Calculated properties

lanthanum yttrium oxide in R-3, R-3 ordering, 50% unlike pairs
functional: PBEsol
remark: doubtful: a label or description may not fit the structure that was computed
energy relative to the R-3 order with 61% unlike pairs: 26.79 meV/atom